GGA-PBEsol gives a neutral Se interstitial in Ti4C2AsSe in P-6m2 (32-atom cell) an electronic DOS in a window of about ±0.4 eV centered on the Fermi energy of 0.372 states/eV per atom.